First-principles data

Task: estimate the r²SCAN + T-matrix and Boltzmann transport result for Sb on Ga's site in zinc-blende GaAs [F-43m] (charge +1, 1 unpaired electron, no free-carrier scattering, 1e20 defects/cm³, 300 K, relaxation-time approximation) (remark: this method missed its lab check on dopants that give free carriers; the defect's scattering is probably a little low; leaves out scattering by the defect's spin or reorientation).
Answer: upper cutoff frequency for 50% of the cumulative phonon thermal conductivity 2.4 THz and phonon mean-free-path threshold below which 50% of heat conduction occurs 76 nm

Q: What does r²SCAN give for SiGe (F-43m) with Pb replacing 3.12% of the Si atoms (7.3×10²⁰ cm⁻³) (atomically ordered alloy, neutral dopants on a regular lattice, r2SCAN cell of the dopant-free crystal, SOC off) (remark: not checked against measurements)?
A: The M_rms·V_cell for dopant scattering of electrons (q = 0.57 Å⁻¹, states 0.04 eV from E_c) is 43 eV Å³.

Task: estimate the r²SCAN+rVV10 result for the removal of one surface atom as InF3(g) on hydroxylated bixbyite In₂O₃(111) (3.4 bridging OH/nm²) after adsorption of 3.4 HF/nm² (simulation cell with a 1.78 nm² cross-section parallel to the surface) (remark: not checked against measurements; a rebuilt layer, which a real surface needn't reach; an upper bound).
Answer: energy of removal at the most favourable site found, using surface ligands where any are needed 6.30 eV

Q: What does HSE06 on r²SCAN geometries give for an added Ca atom in a-SiCN:H (H content 39 at.%) (charge state q = 0, lowest-energy site per supercell, averaged over supercells) (remark: not checked against measurements; the glass is a bond-switching model)?
A: The E_sol (ref. free Ca atom) is -2.30 eV.

Task: estimate the transition-state theory on optB88-vdW//r²SCAN+rVV10 result for the reaction O-H* + Hf(NEtMe)4 → O-Hf(NEtMe)3* + HNEtMe (Hf(NEtMe)4 = tetrakis(ethylmethylamido)hafnium) at a full inhibitor layer of acetic acid (bound by AcOH + OH* → C2H3O2* + H2O; 3.4 per nm²), less one molecule per cell, on amorphous SiO₂ with 4.1×10¹⁴ OH/cm² (1.45 nm² slab cell, gas phase at 10 Pa) (remark: not checked against measurements; from a constrained structure, not a true saddle; one patch of a glass that a learned potential made; the slab has a lower form; with estimated vibrations).
Answer: log10 of the reverse rate constant in s⁻¹ at 250 °C -1.0 and log10 of the reactive uptake coefficient at 250 °C -1.0

Task: estimate the r²SCAN result for off-center C on Al's site in Al2Sc [Fd-3m].
Answer: Ω_rel (supercell size: 192 sites) -5.7 Å3, separation between the defect atom and its nearest Al neighbour 2.10 angstrom and distance of the C defect atom from the centre of its site 1.27 angstrom

Q: What does B2GP-PLYP-D3(BJ)//ωB97X-D3(BJ) give for the gas-phase DEA reaction AsO₂H + e⁻ → As(O)H + O⁻ (remark: not checked against measurements)?
A: The minimum energy thermochemically required for the reaction at 0 K is 2.21 eV.

Task: estimate the RPBE//rev-vdW-DF2 result for the surface reaction Rh(CH₃CH(CH₂)CH₃)Cl₂(ads) → RhCl₂(ads) + CH₃CH(CH₂)CH₃(ads) on RhAl(110) with mixed Al/Rh termination.
Answer: intrinsic activation energy of the surface step, from the adsorbed reactant 1.11 eV

Task: estimate the HSE06 (partly with r²SCAN force constants) + T-matrix and Boltzmann transport result for interstitial Cu in zinc-blende GaP [F-43m] (charge +1, no free-carrier scattering, 1e20 defects/cm³) (remark: the same calculation in r2SCAN missed its lab check on dopants that give free carriers; the defect's scattering is probably a little low).
Answer: average defect scattering rate of 0.5 THz phonons from the force-constant difference alone 0.0026 ns⁻¹, average defect scattering rate of 1 THz phonons from the force-constant difference alone 0.055 ns⁻¹, average defect scattering rate of 1.5 THz phonons from the force-constant difference alone 0.45 ns⁻¹, average defect scattering rate of 2 THz phonons from the force-constant difference alone 3.2 ns⁻¹ and average defect scattering rate of 3 THz phonons from the force-constant difference alone 28 ns⁻¹

Q: What does r²SCAN+rVV10 give for amorphous GeS2 (remark: a learned potential made the glass)?
A: The mass density, ρ is 2.77 g/cm3.

Task: estimate the r²SCAN + T-matrix and Boltzmann transport result for Cl incorporated on the As sublattice in zinc blende AlAs (defect charge +2, carrier-phonon scattering not included) (remark: this method missed its lab check on dopants that give free carriers; the defect's scattering is probably a little low; rough, as an atom is too loosely held to be harmonic).
Answer: lattice thermal conductivity at room temperature for a defect concentration of 1 × 10¹⁷ cm⁻³ 99.6 W/m-K, lattice thermal conductivity (LTC) with 1 × 10^18 defects/cm^3 at room temperature 94.0 W/m-K, lattice heat conductivity for 1 × 10¹⁹ defects per cubic centimeter at room temperature 70.0 W/m-K, lattice thermal conductivity at room temperature for a defect concentration of 1 × 10²⁰ cm⁻³ 25.5 W/m-K and κ_L at room temperature with 1 × 10²¹ defects/cm³ 4.47 W/m-K

Task: estimate the PBE0-D3(BJ)//ωB97X-D3(BJ) result for the gas-phase dissociative electron attachment e⁻ + AlMe2(iBu) → AlMe2⁻ + iBu (remark: not checked against measurements).
Answer: minimum energy thermochemically required for the reaction at 0 K 2.42 eV